First-principles data

According to r2SCAN meta-GGA, an O atom (bonded to 3 In and 1 Ga; 2.48 Å from the defect) at an O vacancy holding one H (charge -1; as H on metal; the missing O was bonded to 3 In and 1 Zn; nearest metals Zn at 1.7 Å, In at 1.9 Å, In at 2.0 Å, In at 2.4 Å and Ga at 3.7 Å) in In-Ga-Zn oxide (amorphous, 2:1:1 metal atomic ratio) (remark: such values missed their lab check; a learned potential made the glass; it may ionize in a larger cell; metals trap two of the electrons, and in HSE06 such forms are almost never as stable as charge +1) has a ¹⁷O QCC (C_Q) of -2.07 MHz and a quadrupolar asymmetry parameter η_Q of 0.74. At the r2SCAN on HSE06 geometries level, Te on O's site in monoclinic HfO2 (space group P21/c) (charge +1, spin 1/2, on the O site with 3 Hf at a mean 2.08 Å, about C1 symmetry, nucleus: Hf with 6 O at 2.02 to 2.29 Å and 1 Te at 2.68 Å, 2.68 Å from the atom with the most spin) (remark: this charge is never the stable one; the isotropic part lacks core polarization) shows a ¹⁷⁷Hf isotropic hyperfine parameter a_iso of 96.2 MHz and a ¹⁷⁷Hf dipolar HFC A_dip (A∥ = A_iso + 2A_dip) of 11.8 MHz. According to ωB97M-V/C-PCM//B3LYP-D4, the wet-etch step in which aqueous H2F3⁻ breaks the Si-O bond of the SiO2 cluster model Si(OH)F2-OSi(OH)3 (associative pathway, 3 additional explicit waters, etchant concentration 1 mol/L) (remark: this method missed its lab check; the change with temperature is unreliable) has a log10 k (Eyring, per bond, k in s⁻¹, 80 °C, 1 M etchant) of 7.3. According to r2SCAN on r2SCAN+rVV10 geometries, a surface N atom (bonded to 2 Si, and to C of the adsorbate; 0.2 Å below the adsorbate-free surface's top heavy atom) beside reacted HCOOH (split into OH (on Si) and CHO (on N and Si)) on bare β-Si3N4(0001) (coverage 0.67 per nm²) (remark: the surface is metastable, as it has a lower form; other products may be lower) has a Bader charge on N in the ground state of -1.85 e. According to r2SCAN+rVV10, the band of the symmetric Si-C stretch of CH3 bonded to Si (one mode per cell) at the reacting site before the step O-H* + O-SiMe2(NMe2)* → (O)2SiMe2* + HNMe2 (earlier: SiMe2(NMe2)2 binds at O-H and loses NMe2 as HNMe2) on OH-terminated amorphous SiO2 (4.1 OH nm⁻²) (in-plane cell area of 1.5 nm²) (remark: one small patch, and a learned potential made the glass; less sure, as it couples to atoms that were held) has a band composition (share of the assigned motion) of 40 %. According to binary-encounter-Bethe (BEB) theory on G0W0 levels//ωB97X-D3(BJ), gaseous GeF(OH)3 (name: fluorotrihydroxygermane) (remark: not checked against measurements) has an incident electron energy at maximum ionization cross section of 96 eV. At the harmonic transition-state theory on r2SCAN+rVV10//rev-vdW-DF2 level, decomposition of adsorbed Mo(C6H6)2 to adsorbed Mo(C6H6) and adsorbed C6H6 on Mo(110) with 11.4 preadsorbed O atoms per nm² (in-plane cell area 1.75 nm²) (remark: the same calculation in rev-vdW-DF2 missed its lab check on clean surfaces' barriers; the layer has a lower arrangement that the search missed; the path may rise further; only an estimate, as no saddle converged) shows a log10(reaction probability per collision from the gas) at 300 °C, site blocking by the layer ignored of 0.0. According to LC-ωPBE, a Si dangling bond backed by two O and one Si near the SiO2/Si(110) interface (1.4 Å into the amorphous SiO2 from interface 1, total charge 0, reaction: Si• + NH3 → Si-NH2 + H) (remark: one path at one site in one model; the bonds that change differ from those named; the released atom ends up bonded, not free; only one step of a longer route, starting from an intermediate; not checked against measurements) has a reverse reaction barrier of 0.55 eV. According to harmonic transition-state theory on r2SCAN+rVV10//rev-vdW-DF2, Al(CH3)3(a) → Al(CH3)2(a) + CH3(a) on Al-terminated Al3Ti(110) with 3.6 adsorbed N(CH3)2 per nm² (in-plane cell area 1.4 nm²) (remark: the same calculation in rev-vdW-DF2 missed its lab check on clean surfaces' barriers; the layer rearranges into a higher form than its reference, and a lower one may exist; the barrier may be far too high, as the top wasn't joined to the reactant; no saddle, as the path falls straight to the products; further bonds break past the saddle) has a log10(reaction probability per collision from the gas) at 300 °C, site blocking by the layer ignored of -10.3. At the RPBE//rev-vdW-DF2 level, the formation of Al(N(CH3)2)* and acac* from Al(N(CH3)2)(acac)* on the Al/Ru-terminated (110) facet of RuAl (acac: acetylacetonate) (remark: this method puts whole depositions too far uphill) shows a reaction energy at infinite separation of the adsorbed species of 0.95 eV. According to CCSD(T)//ωB97X-D3(BJ), the gas-phase dissociative ionization e⁻ + IrCp(OH2) → Ir(OH2)⁺ + Cp + 2 e⁻ (remark: not checked against measurements; a large triples correction; includes a large, rough spin-orbit shift; a ground state's spin is unsure) has a thermochemical threshold E_th(0 K) of 10.91 eV. According to r2SCAN-D4/SMD//B3LYP-D4, the aqueous cleavage of the Si-N bond of SiF3-N(SiH3)2 (a cluster model of silicon nitride) by H3PO4 (1 further explicit water, etchant at 1 mol/L, associative path) (remark: this method missed its lab check; ωB97M-V's Si-N barriers are far below those from measured etch rates) has a Δ‡G at 25 °C (greatest increase from the reactants or any preceding local minimum) of 32.2 kJ mol⁻¹ and a log10 k (Eyring, per bond, k in s⁻¹, 25 °C, 1 M etchant) of 7.2. At the r2SCAN + T-matrix and Boltzmann transport level, the Mg_i defect in diamond (carbon) (-2 charge state, 1 × 10²⁰ defects per cm³, excluding phonon scattering by free carriers) (remark: this method missed its lab check on dopants that give free carriers) shows a lattice thermal conductivity κ_L at 200 K of 901 W/(m K), a lattice thermal conductivity κ_L at 400 K of 353 W/(m K) and a lattice thermal conductivity κ_L at 600 K of 296 W/(m K). According to r2SCAN meta-GGA, the F-43m phase of SiGe with Mn-for-Si substitution at 6.25% of the Si positions (doping level 1.5×10²¹ cm⁻³) (chemically ordered alloy, periodic neutral impurities, r2SCAN lattice of the undoped host, spin-orbit coupling neglected) (remark: not checked against measurements; its carriers are neither clearly free nor bound) has a CBM-referenced L-valley energy of the dopant-free host of 0.421 eV. According to DFT (PBEsol), TiSi2 (titanium disilicide) (space group Cmcm, #63) (C49-type, a < c < b, sheared along [001] on (010), with the other five stress components relaxed) (remark: not checked against measurements) has an engineering shear strain at peak shear stress of 18.5 %. At the PBEsol on rescaled r2SCAN geometries level, one boron atom introduced into the amorphous Ti37Al27C36 structure (avg. over cells, w/o ZPE) (remark: not checked against measurements; for H in metallic glasses such barriers are mostly above the measured ones; a learned potential made the glass) shows an E_perm per atom vs. α-rhombohedral B of 1.50 eV. According to r2SCAN with semicore states, an O atom (bonded to 1 In and 3 Zn at 1.90 to 2.19 Å) in In-Ga-Zn oxide (amorphous, 5:1:3 metal atomic ratio) (pristine, quenched model 6) (remark: such values missed their lab check; a learned potential made the glass) has a ¹⁷O QCC (C_Q) of 0.78 MHz. According to r2SCAN meta-GGA, a Ga atom (with a share of the trapped electrons; neighbours O at 1.84, 1.90 and 1.96 Å; nearest metal Ga at 2.39 Å; 1.56 Å from the defect) at an O vacancy (charge 0; the missing O was bonded to 3 Ga; nearest metals Ga at 1.5 Å, Ga at 1.6 Å, Ga at 2.8 Å, Ga at 3.1 Å and Ga at 3.7 Å) in amorphous Ga-Zn mixed oxide with a molar Ga-to-Zn ratio of 5:1 (remark: such values missed their lab check; a learned potential made the glass) has a gallium-71 quadrupolar coupling C_Q of -26.6 MHz and a quadrupolar asymmetry parameter η_Q of 0.66. According to r2SCAN on r2SCAN+rVV10 geometries, Nb-doped 2H-MoTe2 (P63/mmc) with 4.17% of Mo sites substituted (5.4×10²⁰ cm⁻³) (layered bulk, neutral dopants in a periodic supercell, undoped r2SCAN+rVV10 lattice parameters, without SOC) (remark: the same calculation in HSE06 missed its lab check; the sampled k-points may miss some valleys) has an optical m* for p-type carriers of 1.32 m₀ and an unscreened plasma frequency of 0.753 eV. According to optB88-vdW on rev-vdW-DF2 geometries, an ordered monolayer of the alcohol C10H5F17O (R-OH → RO* + H*, R = 1H,1H,2H,2H-perfluorodecyl, H* on a surface anion) on uncoated rutile-phase SnO2(110) (remark: not checked against measurements; sensitive to the slab's thickness; a small difference, which magnifies errors) has a reaction energy per additional molecule as coverage goes from 1.86 to 2.33 nm⁻² (negative if favourable) of -2.3 eV and a reaction energy per additional molecule as coverage goes from 2.33 to 3.11 nm⁻² (negative if favourable) of -2.8 eV. According to r2SCAN meta-GGA, SnO2 (P42/mnm) doped on the O site at an atomic ratio I/(I + O) = 1.04% (5.7×10²⁰ cm⁻³) (neutral-dopant supercell, cell held at the pristine r2SCAN lattice, mirror-only site symmetry, spin-orbit coupling omitted) (remark: not checked against measurements; another form is close in energy, and other methods may prefer it) has a no. of mobile electrons per dopant atom of 1. According to r2SCAN+rVV10, polar o-Hf0.5Zr0.5O2 with 3.12% of the cations replaced by Sr and 1.56% of the O sites left vacant as compensation ((111) film, 0% biaxial strain, Zr16Hf15SrO63 SQS cell, homogeneous polarization switching via the tetragonal phase) (remark: not checked against measurements) has a ferroelectric switching energy barrier of 57.8 meV per formula unit, an energy of the switched state relative to the initial state, with the dopant sites unchanged of 30.5 meV per formula unit, a half of the polarisation reversal 2P_s along the c-axis of 48.7 μC cm⁻² and a spontaneous polarization P_s perpendicular to the film plane of 28.4 μC cm⁻². At the PBEsol + non-self-consistent spin-orbit coupling on rescaled r2SCAN geometries level, a free-standing 0.42 nm thick (111) film of OsSi (space group Pm-3m) (5 atomic layers, both faces Si-terminated, 300 K, current along [1-21]) (remark: not checked against measurements) shows a ballistic conductance per unit width of 4.90 G₀/nm, a conductance per unit cross-section in the ballistic limit of 0.896 ×10¹⁵ S/m², a ratio of ballistic conductance per cross-sectional area to that of the bulk of 2.61 and a conductivity ratio σ/σ_bulk assuming equal, constant relaxation times of 1.56. According to r2SCAN meta-GGA, a Ga atom (bonded to 5 O; 3.79 Å from the defect) at an O vacancy (charge +2; the missing O was bonded to 1 In and 2 Ga; nearest metals Ga at 1.9 Å, In at 2.2 Å, Ga at 2.3 Å, Ga at 3.2 Å and Ga at 3.3 Å) in amorphous In-Ga oxide (In:Ga = 1:5) (remark: not checked against measurements; a learned potential made the glass; without the cell's charged background, about 0.2 eV higher per unit of positive charge; with the core hole its sign may differ) has a Ga 1s binding energy shift without final-state effects, relative to the Ga average in the defect-free film of -0.28 eV and a Ga 1s binding energy shift in the initial-state approximation, relative to the same atom without the defect of -0.04 eV.